DFT results

r²SCAN+rVV10 gives Si2Cl6 adsorbed on a full inhibitor layer of aniline (bound by aniline → C6H6N* + ½ H2; 2.7 per nm²), less one molecule per cell, on bare W(110) (1.48 nm² cell) a nearest-neighbor distance from the molecule's Cl to surface W of 3.16 Å, a precursor Si height above the top non-hydrogen atom of the undisturbed layer of 2.0 Å and a Bader net charge of the adsorbate of -0.13 e.